Computed values

Mn2C (Pnnm) (+0.8% uniaxial strain along [010]) was studied in MACE-MPA-0 (machine-learned potential), where its volume equals 9.4 A^3/atom.

Nb6GaPb (Pm-3) was studied in SevenNet-0 (machine-learned potential) (remark: without LO-TO splitting), where its highest-frequency Γ mode without LO–TO splitting equals 176 1/cm.